Calculated properties

[AM05] V2MoCrN4 [P-6m2]: density of states within about 0.2 eV of the Fermi level = 0.500 states/eV per atom
[DFT-PBEsol] Y2InC [P63/mmc]: density of states within about 0.2 eV of the Fermi level = 0.867 states/eV per atom, shear modulus (Hill average) = 34.41 GPa, Young's modulus (Hill average) = 89.01 GPa, elastic constant C11 = 123.2 GPa, elastic constant C12 = 60.11 GPa, elastic constant C13 = 35.33 GPa
[vdW-DF-C09] W2CoPtSi2 [R-3m]: density of states within about 0.2 eV of the Fermi level = 0.800 states/eV per atom
[revTPSS] Ta4Mo3 [I4/mmm], +1% uniaxial strain along [100]: density of states within about 0.2 eV of the Fermi level = 0.819 states/eV per atom, energy relative to the unstrained cell = 0.994 meV/atom, uniaxial stress, positive in tension = 2.265 GPa